Simulation summary

At the GGA-PBE level, Ge4SnTe5 [I4/mmm] (remark: doubtful: the gap is so narrow that the bands may be inverted) shows an electron band mass of 0.12 m₀. At the GFN1-xTB (tight binding) level, GeSi13 [R3m] shows an electron band mass of 0.36 m₀. According to r²SCAN, O6PbSrTi2 [I-42m] (remark: doubtful) has an electron band mass of 0.67 m₀. According to GGA-PBE, Pb2SSe [R3m] has an electron band mass of 0.44 m₀. At the GGA-PBE level, LaO8Ta2Y [P2] (+1% [010] uniaxial strain) (remark: doubtful: the result may have an error that comes from the set-up or the analysis) shows an electron band mass of 1.75 m₀. According to mBJ, B-Nb2O5 [C2/c] has an electron band mass of 1.36 m₀. As measured, Nb2O5 (phase not stated) has an electron mass of 3 m_e (density-of-states). At the r²SCAN level, MgO4Zn3 [Pmm2] (+0.8% [100] uniaxial strain) shows an electron band mass of 0.25 m₀. According to LDA, CsO6S2 [R-3m] has an electron band mass of 0.26 m₀.